Computed values

formula & symmetry & method & remark & energy relative to the composition-weighted average of BaVNiSb$_{2}$ and CaVNiSb$_{2}$ in their I$\bar{4}$m2 forms [meV atom⁻¹] \\
\hline
BaCaV2Ni2Sb4 & C222 & AM05 & doubtful: it includes the strain energy of another functional's geometry & 16.38 \\